ScGaAl2N4 (Pm) by DFT (LDA) -> electron effective mass m* 0.33 m_0
AlB₂N₃ (Cmc2₁, no. 36), (010)-plane biaxial strain: +0.8% by DFT-r2SCAN -> electron effective mass m* 0.86 m_0
β-NaS (P63/mmc) by BLYP -> electron effective mass m* 0.45 m_0
CSi2O6 (C222) by r²SCAN+D3(BJ) -> electron effective mass m* 0.53 m_0
GeWO5 (I4mm) by DFT-PBE -> electron effective mass m* 1.14 m_0
Pb2CO3Br2 (P4/mbm), at 5 GPa by WC -> electron effective mass m* 0.52 m_0
PtRbCsI₆ (F-43m, no. 216) by DFT-PBEsol -> electron effective mass m* 0.31 m_0
ScYAl2O6 (P-3m1), +0.8% biaxial strain in the (11-20) plane by DFT (LDA) -> electron effective mass m* 0.43 m_0
SnSSe (Cm, no. 8), (001)-plane biaxial strain: +1% by DFT (LDA) -> electron effective mass m* 0.36 m_0
GeSb2Se2Te2, sheet, -2% uniaxial strain in its plane, at right angles to a shortest lattice vector by DFT-r2SCAN (remark: doubtful) -> electron effective mass m* 0.15 m_0
Al2GaN3 (P3m1) by AM05 -> electron effective mass m* 0.29 m_0
GaScO₃ (Cm, no. 8), (010)-plane biaxial strain: -1.6% by DFT-r2SCAN -> electron effective mass m* 0.46 m_0
SnGe₂N₄ (Imma, no. 74), (001) in-plane biaxial strain of +1.5%, no out-of-plane cell relaxation by DFT (LDA) (remark: doubtful: the gap is so narrow that the bands may be inverted) -> electron effective mass m* 0.10 m_0
SnGe₂O₆ (C2, no. 5), (001)-plane biaxial strain: +1.2% by DFT-r2SCAN -> electron effective mass m* 0.40 m_0
PtZrS₄ (P2/m, no. 10), ε = +3% along [010], all other strain components zero by PBE+D3(BJ) -> electron effective mass m* 0.48 m_0
Li₆SbBi (R-3m, no. 166), (0001)-plane biaxial strain: +1% by DFT-PBEsol -> electron effective mass m* 0.34 m_0